DFT results

At the DFT (LDA) level, monoclinic Pb6SSe3Te2 (space group C2/m) (remark: doubtful: it includes the strain energy of another functional's geometry) shows an E_f of -0.44 eV per atom. According to DFT-HSE06, the (010) surface of Sc3GaN4 (space group C2/m) (7.8 Å film) has an electron affinity χ of 2.31 eV. At the DFT-r2SCAN level, TiNbIr2Co2 (space group Amm2) shows an atomic volume of 13.4 Å3/atom. According to HSEsol, orthorhombic Mg2CdY3Cu3 (space group Amm2) has an atomic volume of 20.8 Å3/atom. According to DFT-HSE06, orthorhombic CeNiAlSi3 (space group Cmcm) has a calculated E_g of 0.00 eV. According to DFT-PBEsol, MnFe3Ni2 (space group P4mm) has a cell length a of 2.821 angstrom, a lattice parameter c of 8.538 angstrom, a calculated density of 8.303 g/cm^3, an average distance from each atom to its closest neighbor of 2.431 angstrom and a shortest interatomic contact of 2.406 angstrom. According to mBEEF, a neutral C vacancy (2-fold site) in PbC4O4 (space group I41/amd) (36-atom cell) has a total magnetization of the cell of 2 μ_B and a maximum local spin moment of 0.832 μ_B. At the PET-OMat-S (machine-learned potential) level, a Sn atom occupying a Co lattice site in C15 NbCo2 (space group Fd-3m) (1 out of 16) shows a substitutional energy of 0.58 eV. According to HSEsol, the orthorhombic Y3Zn2Al3 (110) surface (space group Cmcm) (thickness t = 8.1 Å) has a calculated E_g of 0.00 eV. According to DFT-r2SCAN, the hexagonal SrAu2Ga (11-20) surface (space group P63/mmc) (thickness t = 11.3 Å) has a surface formation energy of 0.79 J m⁻². According to DFT-HSE06, the (10-10) surface of InGeO3 (space group P-31m) (4.6 Å film) has a calculated direct band gap of 2.314 eV. According to DFT-r2SCAN, the tetragonal Hf3RhCo2 (101) surface (space group P4/mmm) (thickness t = 11.9 Å) has a vacuum work function of 3.84 eV. According to DFT-PBEsol, a Cl atom occupying a Br lattice site in orthorhombic BaHOBr (space group Pnma) (1 out of 8) has a calculated largest energy gap near the Fermi level of 4.362 eV and a calculated HOMO-LUMO gap of 4.362 eV. At the r²SCAN+SOC level, orthorhombic Au4Si (space group C2221) (remark: doubtful: it includes the strain energy of another functional's geometry) shows an E_f of -0.02 eV per atom. According to DFT-r2SCAN, HfZr3WC5 (space group R3m) has a cell length a of 3.263 angstrom and a lattice parameter c of 40.04 angstrom. At the BEEF-vdW level, a Cu atom occupying a Pd lattice site in tetragonal YPdZnGe2 (space group I-4m2) (1 out of 5) (remark: doubtful: it includes the strain energy of another functional's geometry) shows a substitutional energy of 0.98 eV. According to PET-OMAD-S (machine-learned potential), NbMoWSe6 (space group Cm) (remark: doubtful: it includes the strain energy of another functional's geometry) has a mixing energy relative to NbMo2Se6 and NbW2Se6 in the Cm structure of 0.187 meV atom⁻¹. According to AM05, In2Al4AsPSb4 (space group Cm) has a calculated E_g of 0.00 eV. At the MACE-MPA-0 (machine-learned potential) level, the hexagonal Mn6Ge2P (10-10) surface (space group P-62m) (thickness t = 10.9 Å) shows a surface formation energy of 1.63 J m⁻². At the PBEsol+D3(BJ) level, the (100) surface of NaPSe3 (space group P-1) (17.6 Å film) shows an ionization potential (IP) of 5.53 eV. At the DFT-PBEsol level, the tetragonal Pd7GaAs2 (100) surface (space group I4/mmm) (thickness t = 3.9 Å) shows a density of states N(E) averaged over approximately E_F ± 0.2 eV of 0.612 states/eV per atom. According to DFT-PBEsol, the (11-20) surface of Nb3WCN3 (space group P3m1) (5.9 Å film) has a density of states N(E) averaged over approximately E_F ± 0.2 eV of 0.633 states/eV per atom. At the DFT-HSE06 level, monoclinic Ni6AlCu (space group C2/m) shows a density of states N(E) averaged over approximately E_F ± 0.4 eV of 0.331 states/eV per atom, a spin polarization near E_F of -31.86 % and a maximum local spin moment of 0.895 μ_B. At the DFT-PBEsol level, a Mg atom occupying a Zn lattice site (site 1 of 2) in tetragonal Au8AgZn5 (space group I-4) (1 out of 10) shows a substitutional energy of -0.50 eV. According to r²SCAN+D3(BJ)-ATM, the tetragonal Li2MgTiO4 (100) surface (space group I-4m2) (thickness t = 10.1 Å) has a surface formation energy of 1.05 J m⁻². According to DFT-PBEsol, Mn6Fe2Co (space group Immm) has a density of states N(E) averaged over approximately E_F ± 0.4 eV of 1.376 states/eV per atom, a spin polarization near E_F of 30.44 % and a maximum local spin moment of 2.174 μ_B. According to DFT-HSE06, a film with its surfaces parallel to the (10-10) planes of Na3Ba3AsSb2 (around 7 Å in thickness, indices relative to the ordered structure's axes) has an electron affinity χ of 2.39 eV. According to DFT-r2SCAN, the rhombohedral In4GaTe3Se2 (11-20) surface (space group R-3m) (thickness t = 8.4 Å) has a vacuum work function of 4.49 eV. At the rMS-RPBEl level, a neutral vacant Cl site in cubic Cs2LiTlCl6 (space group Fm-3m) (simulation box of 30 atoms) shows a maximum local spin moment of 0.308 μ_B. According to DFT-r2SCAN, the rhombohedral Zn5Se3Te2 (11-20) surface (space group R3m) (thickness t = 6.2 Å) has an electron affinity χ of 3.51 eV. According to rMS-RPBEl, the rhombohedral Y3Sc2 (11-20) surface (space group R-3m) (thickness t = 3.4 Å) has a density of states N(E) averaged over approximately E_F ± 0.2 eV of 2.465 states/eV per atom. According to DFT-PBEsol, the tetragonal TiVN (100) surface (space group P4/nmm) (thickness t = 4.5 Å) has a surface formation energy of 2.93 J m⁻².